First-principles data

Compound, Symmetry, Method, Result, observed
Sr24ZnIr7O48, #2, r²SCAN, ρ_calc 6.30 g cm⁻³; energy relative to the most stable decomposition products 33 meV per atom; atomisation energy per atom 5.14 eV atom⁻¹, -
Zr2NiGe2, #12, DFT-LDA, shear modulus 87 GPa; Young's modulus (Y) 222 GPa, -
Ni8MnRh15O32, #1, r2SCAN+U, mean atomic volume 11.0 Å^3/atom, -
BaAg, #62, r²SCAN, heat of formation -0.27 eV atom⁻¹, -
RuRh2, #139, "r2SCAN, with faces that a learned potential relaxed and DFT didn't", "nanoparticle formation energy ΔE_f at a size of 5 nm, using slab models relaxed only with a machine-learned interatomic potential 0.338 eV atom⁻¹", -
YPd6Hg5, #65, r²SCAN, ρ_calc 13.34 g cm⁻³; energy relative to the most stable decomposition products 27 meV per atom; atomisation energy per atom 2.98 eV atom⁻¹; total density of states (TDOS) at E_F 0.30 per eV per atom, -
BaCo(0001) slab, #166, r²SCAN, meta-GGA (r2SCAN) adsorption energy for *H -0.504 eV; CO adsorption energy using the regularized-restored SCAN (r²SCAN) functional -0.85 eV; r²SCAN adsorption energy difference ΔE_H − ΔE_CO 0.35 eV, -
thallium pyrovanadate (Tl4V2O7), #164, r2SCAN+rVV10, ρ_calc 7.45 g cm⁻³; energy relative to the most stable decomposition products -22 meV per atom; atomisation energy per atom 4.90 eV atom⁻¹, Tl4V2O7 (phase not stated): density = 8.21 g/cm³ (292 K)